Calculated properties

With HSE, we obtain for a Cr substitutional on Zn (Cr_Zn) in zinc-blende ZnS (in its lowest form at each charge) (remark: not checked against measurements) a shift of the defect formation energy on -1.5% hydrostatic volume change, q = +1, Fermi level pinned at the valence band maximum of 26 meV, a shift of the defect formation energy on +1.5% hydrostatic volume change, q = +1, Fermi level pinned at the valence band maximum of -25 meV, a change in defect formation energy at -2% biaxial strain in the (001) plane, most favorable orientation, charge state +1, Fermi level at the VBM of 26 meV, a change in defect formation energy at +2% biaxial strain in the (001) plane, most favorable orientation, charge state +1, Fermi level at the VBM of 8 meV, a formation enthalpy change of the defect in charge state +1 with uniaxial loading along [110] to -1% strain, preferred orientation, Fermi energy at the valence-band edge of 41 meV and a formation enthalpy change of the defect in charge state +1 with uniaxial loading along [110] to +1% strain, preferred orientation, Fermi energy at the valence-band edge of -18 meV.
Calculations on the Zr–C complex (Zr_Al–C_O) in α-alumina (R-3c, #167) (in its lowest form at each charge) with HSE (remark: not checked against measurements) yield a shift of the defect formation energy on -1.5% hydrostatic volume change, q = +1, Fermi level pinned at the valence band maximum of 368 meV, a shift of the defect formation energy on +1.5% hydrostatic volume change, q = +1, Fermi level pinned at the valence band maximum of -360 meV, a ΔE_form (-2% biaxial strain, (001) plane, q = +1, E_F at VBM) of 990 meV, a ΔE_form (+2% biaxial strain, (001) plane, q = +1, E_F at VBM) of -748 meV, a formation enthalpy change of the defect in charge state +1 with uniaxial loading along [100] to -1% strain, preferred orientation, Fermi energy at the valence-band edge of 154 meV and a formation enthalpy change of the defect in charge state +1 with uniaxial loading along [100] to +1% strain, preferred orientation, Fermi energy at the valence-band edge of -156 meV.